Task: estimate the PBEsol ΔSCF on r2SCAN+rVV10 geometries result for an N atom (bonded to 2 C and Hf, and to Hf of the surface; one of 2 alike) of intact adsorbed Hf(NEtMe)4 on hydroxylated monoclinic HfO2(-111), with 2.3 terminal OH and 2.3 bridging OH per nm² (coverage 0.76 per nm²) (remark: its lab check passed, but had no case like this).
Answer: N 1s XPS binding energy referred to the vacuum level of the surface before adsorption and calibrated to a single measured peak 402.77 eV